Calculated properties

Q: What does LAK on r2SCAN geometries give for a Zn atom (bonded to 5 O at 1.91 to 2.19 Å) in amorphous multicomponent oxide with In, Ga and Zn cations in a mole ratio of 1:1:4 (no defects, quench #3) (remark: such values missed their lab check; a learned potential made the glass)?
A: The C_Q (e²qQ/h) of ⁶⁷Zn is -16.1 MHz.

Q: What does LAK on r2SCAN geometries give for a Zn atom (bonded to 4 O; 2.65 Å from the defect) at interstitial H (charge +1; as a hydroxyl; nearest metals Ga at 2.5 Å, Zn at 2.7 Å, Zn at 2.7 Å, In at 2.8 Å and Zn at 2.8 Å) in a-InGaZnO₄ (cooling rate 3 K/ps) (remark: such values missed their lab check; a learned potential made the glass)?
A: The C_Q (e²qQ/h) of ⁶⁷Zn is -24.4 MHz.

Q: What does LAK on r2SCAN geometries give for a Zn atom (bonded to 5 O; 3.72 Å from the defect) at an O vacancy holding two H (charge 0; as two H on metals; the missing O was bonded to 1 Ga and 3 Zn; nearest metals Ga at 1.9 Å, Zn at 2.0 Å, Zn at 2.0 Å, Zn at 2.3 Å and Ga at 3.4 Å) in amorphous multicomponent oxide with In, Ga and Zn cations in a mole ratio of 1:3:6 (remark: such values missed their lab check; a learned potential made the glass)?
A: The C_Q (e²qQ/h) of ⁶⁷Zn is 12.0 MHz.

Task: estimate the HSE06 on r2SCAN geometries result for a Zn atom (bonded to 4 O and 1 H; to 4 O without the defect; 1.83 Å from the defect) at interstitial H (charge -1; as H on metal; nearest metals Zn at 1.7 Å, Zn at 1.8 Å, Zn at 2.5 Å, Zn at 2.6 Å and Zn at 3.0 Å) in amorphous In-Zn mixed oxide with a molar In-to-Zn ratio of 1:3 (remark: such values missed their lab check; a learned potential made the glass; usually not the lowest form at this charge; includes a lasting rearrangement of the glass).
Answer: C_Q (e²qQ/h) of ⁶⁷Zn -4.5 MHz